{"formula": "a shorted capacitor of polar (Pca21) Hf0.5Zr0.5O2 (111) between Ru(0001) electrodes", "case": "10 cation planes thick, ordered alloy, hcp Ru strained to fit the film, abrupt single-domain model, polarization counted from cubic fluorite", "xc": "RPBE on r2SCAN+rVV10 geometries", "remark": "the same calculation in r2SCAN+rVV10 missed its lab check; includes any change in the interface's bonding", "change in electron Schottky barrier height on polarization reversal (P away from minus toward the electrode) [eV]": -0.21}